Calculations on LuScCu2O2Se2 (P4mm) (at 5 GPa) with optB88-vdW yield a calculated minimum vertical band gap of 1.402 eV.
Calculations on PbTi2SiO6 (Fm-3m) (at 8 GPa) with DFT-PBEsol yield a calculated minimum vertical band gap of 1.585 eV.
Calculations on NaSr2Fe2N3 (Cc, no. 9) (using the NaBa2Fe2N3 cell parameters) with hybrid DFT (HSE06) yield a calculated minimum vertical band gap of 1.618 eV and a max. atomic spin moment ms of 3.198 μ_B.
Calculations on TlPbCl3 (Pnma, no. 62) with r2SCAN0 yield a calculated minimum vertical band gap of 4.913 eV.